rev-vdW-DF2 run on cleavage of hydrogen from surface-bound SiH3Br, with SiH2Br and H both staying adsorbed, on Mo3Si(110) terminated by silicon (remark: it probably has a faster way to split) finished: transition-state Si–H bond length for the bond being broken = 2.32 Å, imaginary frequency of the transition state (magnitude, rigid slab) = 421 cm-1, Bader charge on the adsorbate in the transition state (net) = -0.58 e, ZPE correction to the forward barrier = -0.07 eV